Simulation summary

Task: estimate the optB88-vdW//rev-vdW-DF2 result for the reaction HCOOH* → HCO* + OH* on Ru(10-15) precovered with 0.6 cymene per nm² (1.69 nm² cell, cymene: p-cymene) (remark: the same calculation in rev-vdW-DF2 missed its lab check on clean surfaces' barriers; the search may have missed a lower arrangement of the layer; the clean surface's value is doubtful; the clean surface's cell may differ in width).
Answer: transition-state energy relative to that on the clean surface, both referenced to the gas phase -0.07 eV

Q: What does rev-vdW-DF2 give for the reaction CH3OH* → CH3* + OH* on Rh(111) precovered with 1.9 acac per nm² (1.57 nm² cell, acac: acetylacetonate) (remark: this method missed its lab check on clean surfaces' barriers; the clean surface's cell may differ in width)?
A: The transition-state energy relative to that on the clean surface, both referenced to the gas phase is -0.28 eV.

Q: What does rev-vdW-DF2 give for HCOOH* → CHOH* + O* on ethylbenzene-precovered Mo(110) (1.7 molecules/nm²) (1.75 nm² cell, PhEt: ethylbenzene) (remark: this method missed its lab check on clean surfaces' barriers; the search may have missed a lower arrangement of the layer; the clean surface's cell may differ in width)?
A: The transition-state energy relative to that on the clean surface, both referenced to the gas phase is 0.14 eV.

Q: What does optB88-vdW//rev-vdW-DF2 give for the reaction H2O* → OH* + H* on Si-terminated tetragonal MoSi2(112) precovered with 12.1 O per nm² (1.24 nm² cell) (remark: the same calculation in rev-vdW-DF2 missed its lab check on clean surfaces' barriers; the layer has a lower arrangement that the search missed; the surface itself rearranges; may include a further rebuilding of the surface)?
A: The transition-state energy relative to that on the clean surface, both referenced to the gas phase is -0.56 eV.

Task: estimate the r²SCAN+rVV10//rev-vdW-DF2 result for the reaction Ni(tmeda)Cl2* → Ni(CH3N(CH2)CH2CH2N(CH3)CH3)Cl2* + H* on Al/Ni-terminated NiAl(110) precovered with 12.2 Al per nm² (1.64 nm² cell, tmeda: tetramethylethylenediamine) (remark: the same calculation in rev-vdW-DF2 missed its lab check on clean surfaces' barriers; only an estimate, as no saddle converged; may be bound too weakly, as this method favours another spin; it binds differently on the clean surface).
Answer: transition-state energy relative to that on the clean surface, both referenced to the gas phase -0.83 eV

Task: estimate the rev-vdW-DF2 result for the reaction Cu(hfac)(vtms)* → Cu(hfac)* + vtms* on Al-terminated θ-CuAl2(001) precovered with 5.5 CH3 per nm² (1.83 nm² cell, hfac: hexafluoroacetylacetonate, vtms: vinyltrimethylsilane, SiC5H12) (remark: this method missed its lab check on clean surfaces' barriers; the saddle has no imaginary mode on a rigid slab; the surface itself rearranges; the layer rearranges into a higher form than its reference, and a lower one may exist; the clean surface's value is doubtful; further bonds break past the saddle).
Answer: transition-state energy relative to that on the clean surface, both referenced to the gas phase 1.34 eV

Q: What does r²SCAN+rVV10//rev-vdW-DF2 give for the reaction TiI4* → TiI3* + I* on Si-terminated C54-TiSi2(111) precovered with 10.3 Cl per nm² (1.36 nm² cell) (remark: the same calculation in rev-vdW-DF2 missed its lab check on clean surfaces' barriers; the layer has a lower arrangement that the search missed; the surface itself rearranges; counts from the reactant's rearranged layer; the top may be too high, as its layer is in a higher form than the reactant's; may include a further rebuilding of the surface; it binds differently on the clean surface; the clean surface's value is doubtful)?
A: The transition-state energy relative to that on the clean surface, both referenced to the gas phase is 2.25 eV.

Task: estimate the RPBE//rev-vdW-DF2 result for the reaction Al(CH3)3* → Al(CH3)2* + CH3* on Al/Sc-terminated Al3Sc(111) precovered with 8.6 Cl per nm² (1.16 nm² of surface per periodic cell) (remark: it binds differently on the clean surface).
Answer: transition-state energy relative to that on the clean surface, both referenced to the gas phase 2.06 eV

Q: What does rev-vdW-DF2 give for the reaction SiH2Cl2* → SiHCl2* + H* on Ni/Si-terminated NiSi(111) precovered with 1.9 acac per nm² (1.54 nm² cell, acac: acetylacetonate) (remark: this method missed its lab check on clean surfaces' barriers; it binds differently on the clean surface; the clean surface's cell may differ in width)?
A: The transition-state energy relative to that on the clean surface, both referenced to the gas phase is -0.28 eV.

Q: What does RPBE//rev-vdW-DF2 give for the reaction Ir(EtCp)(cod)* + O* → Ir(cod)* + cyclo[C(CH2CH3)(O)CHCHCHCH]* on Ir(111) precovered with 5.0 O per nm² (1.61 nm² cell, cod: 1,5-cyclooctadiene) (remark: only an estimate, as no saddle converged; the clean surface's cell may differ in width; DFT didn't follow the whole path; the clean surface's value is doubtful)?
A: The transition-state energy relative to that on the clean surface, both referenced to the gas phase is 1.66 eV.